DFT results

r2SCAN gives a (1 0 0) slab of C15 HfZn2 (outermost layer half a plane of Hf, subsurface 2 Zn) a surface energy per unit area of 1.88 J/m^2.
r2SCAN+rVV10 with HSE06 band edges gives a native Bi interstitial (Bi_{i}) in BiI3 in P-31m (in equilibrium with the phases into which the crystal would decompose) (remark: further charges may be stable) a formation energy in the +3 charge state with the Fermi level at the valence band maximum of -3.55 eV, a formation energy in the +2 charge state with the Fermi level at the valence band maximum of -1.56 eV, a formation energy in the +1 charge state with the Fermi level at the valence band maximum of -0.14 eV, a formation energy in the 0 charge state with the Fermi level at the valence band maximum of 1.82 eV and a formation energy in the -1 charge state with the Fermi level at the valence band maximum of 3.37 eV.